We ran r2SCAN meta-GGA on monoclinic KSeO2H [P21/m] and found that its lowest optical phonon at the zone centre (negative if imaginary) is 52.07 cm⁻¹, its mean electronic relative permittivity is 2.778 and its long-wavelength refractive index (mean over directions) is 1.667.
When tetragonal BeCN2 [I-4m2] (under uniaxial strain of +2% in the [001] direction) is calculated with HSE06 hybrid DFT, the calculated band gap is 4.94 eV.